At the CCSD(T)//ωB97X-D3(BJ) level, the gas-phase dissociation W(CO)(N2) → W(CO) + N2 (remark: not checked against measurements; a ground state's spin is unsure) shows a BDE(0 K) of 0.73 eV.
According to CCSD(T)//ωB97X-D3(BJ), H atom loss from gaseous SnH2(PH3) to form SnH(PH3) (remark: not checked against measurements) has a BDE(0 K) of 2.68 eV.
According to B2GP-PLYP-D3(BJ)//ωB97X-D3(BJ), the gas-phase dissociation SiMe(NH2) → SiMe + NH2 (remark: not checked against measurements) has a BDE(0 K) of 4.47 eV.
According to PBE0-D3(BJ)//ωB97X-D3(BJ), the gas-phase dissociation SiF2Cl2 → SiF2Cl + Cl (remark: not checked against measurements) has a BDE(0 K) of 4.80 eV.